surface reaction HCOOH(ads) → HCO(ads) + OH(ads) on N(CH3)2-covered Mo(110) (2.7 N(CH3)2 per nm²), lateral cell area: 1.12 nm²
functional: rev-vdW-DF2
breaking C-O bond distance at the TS: 1.86 Å
magnitude of the imaginary vibrational wavenumber at the saddle point, slab kept rigid: 378 1/cm
q_Bader(ads) at the TS: -1.15 e
ZPVE correction to the forward barrier height: -0.06 eV

surface reaction CH3OH(ads) → CH3(ads) + OH(ads) on CO-covered Rh(211) (9.4 CO per nm²), lateral cell area: 1.07 nm²
functional: rev-vdW-DF2
breaking C-O bond distance at the TS: 2.04 Å
magnitude of the imaginary vibrational wavenumber at the saddle point, slab kept rigid: 493 1/cm
q_Bader(ads) at the TS: 0.04 e
ZPVE correction to the forward barrier height: -0.11 eV